Computed values

We ran r2SCAN+rVV10 shifted to the HSE06 gap on rhombohedral La2 Na1 Se6 U1 [R3] and found that its n(0) is 2.48, its high-frequency dielectric constant is 6.16, its refractive index at 589 nm is 2.72, its static electronic birefringence is 0.019, its optical birefringence at 589 nm is 0.006 and its direct absorption edge (α = 1 μm⁻¹) is 2.64 eV.